First-principles data

At the HSE level, a substitutional calcium impurity at the zirconium site next to the oxygen vacancy (Ca_Zr–V_O) in baddeleyite (ZrO₂) (charge +1, spin 1/2, on the O site with 3 Zr at a mean 2.09 Å, about C1 symmetry, nucleus: Zr with 7 O at 2.05 to 2.25 Å, 2.25 Å from the atom with the most spin) (remark: this charge is never the stable one; the isotropic part is numerically unsure by about 3 MHz; the isotropic part lacks core polarization) shows an A(⁹¹Zr) principal value (smallest in magnitude) of 9.14 MHz, a zirconium-91 principal hyperfine coupling (intermediate in magnitude) of 9.83 MHz and a ⁹¹Zr principal hyperfine coupling constant of largest magnitude of 10.8 MHz. According to HSE, a substitutional lanthanum impurity at the zirconium site next to interstitial hydrogen (La_Zr–Hᵢ) in ordered Hf₀.₅Zr₀.₅O₂ (Pc) (polar orthorhombic phase, Hf and Zr in alternate (001) planes, charge -1, spin 1/2, about C1 symmetry, nucleus: Zr with 7 O at 2.12 to 2.38 Å and 1 H at 2.43 Å, with the most spin) (remark: hardly checked against measurements for such a metal; this charge is never the stable one; much of the isotropic part may be the PAW potential's error; the isotropic part is numerically unsure by about 3 MHz; the orbital term is left out, and may be large; the isotropic part lacks core polarization) has an A(⁹¹Zr) principal value (smallest in magnitude) of 56.1 MHz, a zirconium-91 principal hyperfine coupling (intermediate in magnitude) of 83.1 MHz and a ⁹¹Zr principal hyperfine coupling constant of largest magnitude of 103 MHz.